formula  case  theory  remark  result
Si(100)-(2×1), with one NH2 and one H on each dimer, and every NH2 on the same side of the row  reaction MoCl5 → MoCl5* (in which the surface's Si-Si bond parts), 1.18 nm² cell  rev-vdW-DF2//r2SCAN+rVV10  r2SCAN+rVV10 missed its lab check on barriers  ETS relative to the separated reactants -0.24 eV
amorphous HfO₂ with 6.7 OH/nm²  reaction O-[C3H9Si]* + Hf(NO3)4 → O-Hf(NO3)3* + [C3H9Si]NO3 at a full inhibitor layer of (dimethylamino)trimethylsilane (bound by SiMe3(NMe2) + H* → SiC3H9* + C2H7N; 2.5 per nm²), less one molecule per cell,, slab cell with a surface area of 1.19 nm²  rev-vdW-DF2//r2SCAN+rVV10  not checked against measurements; one patch of a glass that a learned potential made  ETS relative to the separated reactants 0.20 eV; ΔE‡ (from the adsorbed state) 1.85 eV; reaction energy to the adsorbed products, relative to the separated reactants -0.36 eV; ΔE_rxn (separated reactants → separated products) 0.04 eV
pristine (100) surface of TiN  reaction [C3H7O]* + MoCl5 → Cl* + [C3H7O]MoCl4 at a full inhibitor layer of isopropanol (bound by iPrOH → C3H7O* + ½ H2; 5.0 per nm²), slab cell with a surface area of 1.78 nm²  rev-vdW-DF2//r2SCAN+rVV10  not checked against measurements; from a constrained structure, not a true saddle  ETS relative to the separated reactants 1.26 eV
low-cristobalite SiO₂(101) carrying 4.9 single (non-geminal) silanols per nm²  reaction O-H* + Ru(tmm)(CO)3 → O-Ru(CO)3(tmm·H)* (Ru(tmm)(CO)3 = tricarbonyl(trimethylenemethane)ruthenium) at a full inhibitor layer of (dimethylamino)trimethylsilane (bound by SiMe3(NMe2) + H* → SiC3H9* + C2H7N; 2.5 per nm²), less one molecule per cell,, slab cell with a surface area of 1.63 nm²  optB88-vdW//r2SCAN+rVV10  not checked against measurements  ETS relative to the separated reactants 0.20 eV; ΔE‡ (from the adsorbed state) 1.14 eV; change in transition-state energy on inhibition, inhibited minus uninhibited, most favourable site on each surface -0.17 eV; reaction energy to the adsorbed products, relative to the separated reactants -0.86 eV
distorted cubic TaN(100), bare  reaction MoCl5 → MoCl4* + Cl* at a full inhibitor layer of pyridine (bound by pyridine → C5H4N* + ½ H2; 5.2 per nm²), less one molecule per cell,, slab cell with a surface area of 1.54 nm²  r2SCAN+rVV10  not checked against measurements; the ideal slab's distortion is peculiar to this cell; the top may be a constrained point on the way into the layer  ETS relative to the separated reactants -2.31 eV; change in transition-state energy on inhibition, inhibited minus uninhibited, most favourable site on each surface 5.08 eV
clean Ru(0001)  reaction Co(CO)3(NO) → Co(CO)3(NO)* (between the inhibitors) at a full inhibitor layer of (dimethylamino)trimethylsilane (bound by SiMe3(NMe2) → SiC5H14N* + ½ H2; 1.9 per nm²), slab cell with a surface area of 1.57 nm²  r2SCAN+rVV10  not checked against measurements; the inhibitors move aside, over an unknown barrier; the top may be a constrained point on the way into the layer  ETS relative to the separated reactants 0.25 eV; ΔE‡ (from the adsorbed state) 0.66 eV
bare Cu(111)  reaction [C6H6N]* + Si(NCO)4 → NCO* + [C6H6N]Si(NCO)3 at a full inhibitor layer of aniline (bound by aniline → C6H6N* + ½ H2; 5.4 per nm²), less one molecule per cell,, 1.48 nm² cell  rev-vdW-DF2//r2SCAN+rVV10  not checked against measurements; a higher saddle may lie on the way; a lower path may exist; an inhibitor lifts off the surface, over an unknown barrier; an unconfirmed saddle; its electronic state is in doubt; the true top may be higher  ETS relative to the separated reactants 0.82 eV; ΔE‡ (from the adsorbed state) 1.23 eV
amorphous Si3N4 with 4.3 NH2 and 4.3 NH per nm², carrying the product of Ru(PhEt)(Et-chd) → Ru(PhEt)* + Et-chd  reaction Ru(PhEt)* + H2 → RuH(PhEt·H)*, slab cell with a surface area of 1.16 nm²  r2SCAN+rVV10  not checked against measurements; a lower path may exist; a spin crossing wasn't calculated; its edge-sharing tetrahedra may be unusually reactive; one patch of a glass that a learned potential made; the precursor's own reaction is doubtful; the reference surface relaxed to a lower form; the slab has a lower form; the surface rearranged as it relaxed  ETS relative to the separated reactants 0.27 eV; max ΔE‡ from a minimum on the path 1.79 eV
amorphous MoO3 with 4.1 OH per nm² (a model of molybdenum's native oxide), carrying the product of Mo(cht)(CO)3 → Mo(cht)(CO)2* + CO  reaction Mo(cht)(CO)2* + H2 → MoH(cht)(CO)2* + H* (with that H on an atom that held the fragment), slab cell with a surface area of 1.46 nm²  optB88-vdW//r2SCAN+rVV10  not checked against measurements; a higher saddle may lie on the way; a lower path may exist; a spin crossing wasn't calculated; one patch of a glass that a learned potential made; the precursor's own reaction is doubtful; the reference surface relaxed to a lower form; the surface rearranged as it relaxed  ETS relative to the separated reactants 1.74 eV
clean W(110)  reaction Mo(cht)(CO)3 → C10H7MoO3* + H* (by C-H scission; Mo(cht)(CO)3 = tricarbonyl(cycloheptatriene)molybdenum) at a full inhibitor layer of 3-hexyne (bound by hexyne → C6H9* + ½ H2; 3.4 per nm²), slab cell with a surface area of 1.48 nm²  r2SCAN+rVV10  not checked against measurements; the top may be a constrained point on the way into the layer  ETS relative to the separated reactants 2.49 eV
clean Rh(111)  reaction Hf(NMe2)4 → Hf(NMe2)3* + NMe2* (Hf(NMe2)4 = tetrakis(dimethylamido)hafnium) at a full inhibitor layer of butanethiol (bound by BuSH → C4H9S* + ½ H2; 7.0 per nm²), less one molecule per cell,, slab cell with a surface area of 0.99 nm²  optB88-vdW//r2SCAN+rVV10  not checked against measurements; a surface atom is drawn up, over an unknown barrier; from a constrained structure, not a true saddle; its electronic state is in doubt; r2SCAN+rVV10's magnetism here may be an artefact; the reference layer relaxed to a lower form  ETS relative to the separated reactants 5.25 eV; ΔE‡ (from the adsorbed state) 6.14 eV; change in transition-state energy on inhibition, inhibited minus uninhibited, most favourable site on each surface 7.79 eV
hexagonal La₂O₃(0001) surface with a hydroxyl density of 10.0 OH/nm²  reaction O-H* + Ru(EtCp)2 → O-Ru(EtCp)* + EtCpH (Ru(EtCp)2 = bis(ethylcyclopentadienyl)ruthenium) at a full inhibitor layer of butanethiol (bound by BuSH + OH* → C4H9S* + H2O; 5.8 per nm²), less one molecule per cell,, slab cell with a surface area of 1.20 nm²  rev-vdW-DF2//r2SCAN+rVV10  not checked against measurements; from a constrained structure, not a true saddle; the slab has a lower form; the surface has many forms, and lower ones may exist  ETS relative to the separated reactants 6.47 eV; ΔE‡ (from the adsorbed state) 7.20 eV; change in transition-state energy on inhibition, inhibited minus uninhibited, most favourable site on each surface 5.02 eV